We ran r2SCAN+D3(BJ) on InPd4Sc2Y (space group R-3m) and found that its average volume per atom is 18 Å3/atom.
When the (10-10) GaAg2Ca surface (space group R-3m) (3.9 Å film) is calculated with DFT-LDA (remark: doubtful: it includes the strain energy of another functional's geometry), the surface energy per unit area is 1.1 J/m2.
When Pt3Pd2Fe4 (space group Fmm2) is calculated with MS1 (remark: doubtful: the cells may differ in a second way, such as a distortion that only some of them made, so their differences needn't come from the stated change), the max. atomic spin moment m_s is 3.204 Bohr magnetons.
When a gallium substitutional on mercury (site 3 of 4) in Hg4MgTe5 (space group Cm) (1 in 12) is calculated with DFT-LDA (remark: doubtful: it includes the strain energy of another functional's geometry), the ΔE_sub is -0.2 eV.
We ran HSE06+D3 on a freestanding sheet of HfAg2Cl6 (space group P-31m) (1 layer) and found that its calculated bandgap energy is 4.1 eV.
When Tl2CaBr4 (space group C2/m) is calculated with HSE06 hybrid DFT, the calculated bandgap energy is 4.2 eV.
When a gallium substitutional on aluminum (next to 8 Al, 4 Co, 1 Cu and 1 Ru) in Al3CuCo3Ru (space group P4mm) (1 in 12) is calculated with HSE06 hybrid DFT, the density of states N(E) averaged over approximately E_F ± 0.4 eV is 0.307 states/eV per atom, the near-E_F spin polarization is -17.26 %, the total magnetization of the cell is 18.33 Bohr magnetons and the max. atomic spin moment m_s is 2.170 Bohr magnetons.
We ran HSEsol on the (11-20) VTiC2 surface (space group P63/mmc) (6.0 Å film) (remark: doubtful: it includes the strain energy of another functional's geometry) and found that its surface energy per unit area is 3.6 J/m2.
We ran HSE06 hybrid DFT on the (10-10) surface of NiAuSn6 (space group R-3) (5.5 Å film) and found that its electron work function is 4.3 eV.
When the (11-20) surface of Po (space group R-3m) (11.9 Å film) is calculated with DFT (PBEsol), the average nearest-neighbor distance ⟨d_NN⟩ is 3.226 Å, the z_max − z_min of the slab's atomic positions is 9.296 Å and the min. internuclear distance is 3.209 Å.
When In substituting for Tl (site 1 of 2) in Tl6SI4 (space group P4/mnc) (1 in 24) is calculated with N12-SX, the calculated widest gap in the density of states around E_F is 2.240 eV and the calculated energy gap between occupied and unoccupied states is 2.240 eV. Experimentally, undoped Tl6SI4 (P4/mnc) has a band gap of 2.04 eV (direct).
We ran PET-OMAD-S (machine-learned potential) on the (100) IrCuS2 surface (space group C2/m) (5.8 Å film) (remark: doubtful: the cells may differ in a second way, such as a distortion that only some of them made, so their differences needn't come from the stated change) and found that its surface energy per unit area is 0.9 J/m2.
When AlPd2Ba (space group Pmmn) is calculated with MS-PBEl, the density of states N(E) averaged over approximately E_F ± 0.2 eV is 0.364 states/eV per atom.
We ran r2SCAN meta-GGA on the (11-20) surface of IrCo2 (space group P-6m2) (5.2 Å film) (remark: not the ground state) and found that its electron work function is 4.9 eV.
When a vanadium substitutional on molybdenum (site 2 of 3) in Mo5Ti2 (space group R-3m) (1 in 20) is calculated with DFT (PBEsol), the density of states N(E) averaged over approximately E_F ± 0.4 eV is 0.833 states/eV per atom.
We ran HSE06 hybrid DFT on Cs4HF2Br (space group Pmmm) and found that its average volume per atom is 35 Å3/atom.